First-principles data

magnesium zinc oxide MgZn₂O₃ (space group P6₃mc, hexagonal) by DFT (r2SCAN) → mean atomic volume 12 Å³/atom
Al2CS (space group C222) by DFT (r2SCAN) → mean atomic volume 15 Å³/atom
Mg4CdTe5 (space group I-4) by r²SCAN+rVV10 → mean atomic volume 34 Å³/atom
tantalum gallium germanide Ta₃GaGe₅ (space group C2, monoclinic) by DFT (r2SCAN) → mean atomic volume 16 Å³/atom
strontium silver arsenide Sr₄Ag₃As₄ (space group P6₃/mmc, hexagonal) by DFT (PBEsol) → mean atomic volume 26 Å³/atom
Ge₃SbTe₂ (space group P3m1, trigonal) by DFT (r2SCAN) → mean atomic volume 27 Å³/atom
BiNb6O10(AsO4)5 (space group P-4) by r²SCAN+rVV10 → mean atomic volume 12 Å³/atom
In₃₁CuP₃₁I (space group R3m, rhombohedral) by r²SCAN+rVV10 → mean atomic volume 26 Å³/atom
hafnium tantalum carbide Hf₃TaC₄ (space group Cmmm, orthorhombic) by DFT (r2SCAN) → mean atomic volume 12 Å³/atom
Al₂SbP (space group P-4m2, tetragonal) by r²SCAN+rVV10 → mean atomic volume 24 Å³/atom
cesium zirconium selenide CsZr₉Se₁₂ (space group P-62m, hexagonal) by DFT (r2SCAN) → mean atomic volume 26 Å³/atom
strontium niobium oxide SrNb₆O₁₆ (space group Amm2, orthorhombic) by DFT (r2SCAN) → mean atomic volume 13 Å³/atom